Computed values

crystal; space group; system; method; remark; result
Ag2 Hg1 S4 Si1; Pmn2₁, No. 31; point defect Li(Hg), optimal growth conditions for forming the defect; r²SCAN with HSE06 band edges; -; "defect formation energy at the valence band maximum (q = +1) 1.18 eV; defect formation energy at the valence band maximum (q = 0) 0.67 eV; defect formation energy at the valence band maximum (q = -1) 0.74 eV"
Au2 Ba3 (101̄0); R3̄, No. 148; terminated by Ba₂Au over Au; r2SCAN; -; "shift of the outer Ba atoms toward the vacuum, relative to the slab midplane -0.06 angstrom; shift of the outer Au atoms toward the vacuum, relative to the slab midplane -0.47 angstrom"
Ag2 Cr1 O6 P1 (201); C2/m, No. 12; terminated by Ag₂O over 3 O, from the bulk band edges; HSE06; -; electron affinity χ 5.2 eV
wurtz-kesterite Li₂ZnSnSe₄; -; point defect Li(Zn); r²SCAN with HSE06 band edges; -; "(0/-1) charge transition level above the VBM 0.53 eV; (0/-1) charge transition level below the CBM 2.04 eV"
fluorite-type CoSi2; Fm-3m; dilute Bi solute; r2SCAN; "it replaces Si; with a chemical potential of -0.25 eV for the replaced atom"; solution energy relative to the elemental solute 3.19 eV
monoclinic hafnium dioxide; -; (Sr(Hf) + Fᵢ) complex; PBE0; "Sr_Hf–F_i can rearrange into a lower defect; F_i can rearrange into a lower defect"; binding energy of the complex for Sr(Hf)′′ + Fᵢ′ → (Sr(Hf)-Fᵢ)′′′ (> 0 is attractive) 0.36 eV
Cd1 Cs1 Ho1 Te3; Cmcm, No. 63; point defect V(Cs); DD-RSH-CAM; 4f levels left out; "(0/-1) charge transition level above the VBM 0.05 eV; (0/-1) charge transition level below the CBM 2.50 eV"
titanium trisulfide (101̄); P2₁/m, No. 11; terminated by S over 2 S, from the bulk band edges; HSE06; -; electron affinity χ 4.6 eV
CaHPO₃·H₂O; P2₁/c, No. 14; -; r²SCAN+rVV10; -; calculated monolayer bandgap Eg 6.85 eV
monoclinic ZrO2; P21/c; Al on Zr's site next to Ta on Zr's site; HSE06; at or just beyond a band edge in HSE06; "(-1/-2) charge transition level above the VBM 5.26 eV; (-1/-2) charge transition level below the CBM -0.05 eV"
C20H26CoF8N4O10; P-1; (100) surface, ending in H over H (out of OH), C, CH, half a plane of H, N, C (out of CH2), N (out of CN), H, half a plane of C4H4, C (out of CN), 2 H (out of CH2), half a plane of H, H, 2 H, O (out of OH), 2 O and F; r²SCAN+rVV10; -; isotropic part of the surface stress tensor (positive for tension) 0.0 N/m
As1 S4 Sc5; Immm, No. 71; point defect V(As)×, As-rich; r2SCAN; -; E_form 3.4 eV